| Crystal | Case | Theory | Sn-O Wiberg bond order (bond to the leaving group) | IAO charge on the central Sn atom [e] | Leaving O atom charge (IAO) [e] |
|---|---|---|---|---|---|
| first intermediate in the aqueous cleavage of the Sn-O bond of SnF3-OSi(OH)3 (a cluster model of a silicate of Sn) by H3PO4 | 3 further explicit waters, etchant at 1 mol/L, a path on which the metal first binds the new group; at this point: with the bond whole and a new group other than water on the metal | ωB97M-V/SMD//B3LYP-D4 | 0.54 | 2.10 | -1.04 |
| intermediate in the aqueous cleavage of the Sn-O bond of Sn(OH)3-OIn(OH)2(H2O) (a cluster model of an oxide of In, Ga, Zn or Sn, such as IGZO or ITO) by H2O2 (keeping its O-O bond) | 3 further explicit waters, etchant at 1 mol/L, a path on which the metal first binds the new group; at this point: with the bond whole and a new group other than water on the metal | ωB97M-V/SMD//B3LYP-D4 | 0.39 | 1.92 | -0.88 |